DFT results

defect complex of N_O and H near the interface of amorphous Al$_2$O$_3$ on amorphous InGaZnO$_4$, 2.7 Å into the amorphous InGaZnO4 from interface 2 by HSE06 hybrid DFT (remark: one site in one model; includes a wider rearrangement of the stack; not checked against measurements) -> H dissociation energy to interstitial H 4.7 Å into a-InGaZnO$_4$, E$_F$ at the CBM of a-InGaZnO$_4$ 0.14 eV